Crystal, Case, Functional, Remark, Result
graphite(0001), "one impact of a neutral 5 eV Ar atom, incident at 45° from the normal, on a line that passes 2.00 Å from C at the top and 1.01 Å from C at the top, slab at 0 K, depths below the host's highest atom, negative above it", r2SCAN molecular dynamics, "one trajectory, not a mean", depth z of the projectile 1.3 fs into the simulation -3.48 angstrom; depth z of the projectile 15.6 fs into the simulation -2.98 angstrom; depth z of the projectile 28.6 fs into the simulation -2.55 angstrom; depth z of the projectile 44.2 fs into the simulation -2.14 angstrom; depth z of the projectile 52 fs into the simulation -2.03 angstrom; depth z of the projectile 62.4 fs into the simulation -2.01 angstrom
polar orthorhombic (Pca21) HfO2 with Pb on 3.12% of the cation sites and compensating vacancies on 1.56% of the O sites, "stress-free, one quasi-random Hf31PbO63 cell, uniform polarization reversal through the tetragonal structure", HSE06 on r2SCAN+rVV10 geometries, "the tetragonal structure is no minimum here, so the path may pass by others", calculated band gap (at the transition state) 4.19 eV
MoCl5 + CH3OH → Mo(CH3O)Cl4 + HCl (gas-phase protonolysis), -, transition-state theory with Eckart tunneling on CCSD(T)//ωB97X-D3(BJ), "the same calculation in ωB97M-V missed its lab check on rates; its basis overbinds saddles with such heavy atoms, so the barrier is probably too low", log₁₀ of the second-order rate constant (cm³ molecule⁻¹ s⁻¹) in the infinite-pressure limit at 100 °C -15.2; log₁₀ of the second-order rate constant (cm³ molecule⁻¹ s⁻¹) in the infinite-pressure limit at 200 °C -15.0; log₁₀ of the second-order rate constant (cm³ molecule⁻¹ s⁻¹) in the infinite-pressure limit at 300 °C -14.9; log₁₀ of the second-order rate constant (cm³ molecule⁻¹ s⁻¹) in the infinite-pressure limit at 400 °C -14.7
gaseous SnH2(AsH3)⁺, "doublet, cation of: (arsine)dihydridotin", ωB97X-D3(BJ), -, distance from central Sn to ligand H 1.699 angstrom; r(Sn-As) 2.653 angstrom; angle subtended at Sn by As and H 100 deg; angle between two Sn–H bonds 117 deg
S substituting for one Cu atom at a depth of 2.5 Å in Cu(110), -, RPBE on rescaled rev-vdW-DF2 geometries, the same calculation in rev-vdW-DF2 missed its lab check on pure metals, S_Cu defect formation energy with chemical potentials from gas-phase H2S minus H2 for S and the elemental solid for Cu 1.08 eV; energy change on moving the impurity to this site from an equivalent site 3.7 Å below the surface -0.05 eV
clean (0001) surface of ruthenium, "reaction Ru(acac)2(CO)2 → Ru(acac)2(CO)* + CO* (Ru(acac)2(CO)2 = bis(acetylacetonato)dicarbonylruthenium), 1.57 nm² cell", optB88-vdW//r2SCAN+rVV10, r2SCAN+rVV10 missed its lab check on barriers, E_TS relative to the separated reactants -2.87 eV
interstitial oxygen just below the aluminum-terminated (110) surface of Al3Ti, "the most weakly bound atom of an adsorbed layer of 10.0 O atoms/nm² (7 per cell), with the others left on the surface, most stable site 2.15 to 5 Å deep", rev-vdW-DF2, "the layer reconstructs the surface, and other reconstructions may be lower", height h of O above the top atoms of the bare surface -2.56 angstrom; nearest O–Al separation 1.87 angstrom; nearest O–Ti separation 2.12 angstrom; nearest-neighbor O–O distance between this atom and the rest of the layer 2.65 angstrom; net charge on oxygen (Bader partitioning) -1.75 e
"free-standing Hf0.5Zr0.5O2 slab (parent phase: monoclinic P21/c, orientation: (100), cation layers: 6)", "Hf and Zr in alternate planes, with 1 HF taken up on each face per 27 Å² cell", one-shot HSE06 on r2SCAN+rVV10 orbitals and geometries, this method missed its lab check; sensitive to the arrangement of H; the k-mesh can miss a band edge, average bulk-referenced IP of the two surfaces 9.02 eV